We ran DD-PBE0 on HSE06 geometries on a defect pair of a Hf dopant on an Al site and a Hf dopant on an Al site in wurtzite aluminum nitride (P63mc, No. 186) (charge -1, spin 1/2, about Cs symmetry, nucleus: Al with 4 N at 1.83 to 1.91 Å, 3.01 Å from the atom with the most spin) (remark: the isotropic part lacks core polarization) and found that its ²⁷Al Fermi contact coupling A_iso is 9.73 MHz and its ²⁷Al dipolar hyperfine coupling b (A∥ = a_iso + 2b) is 1.49 MHz.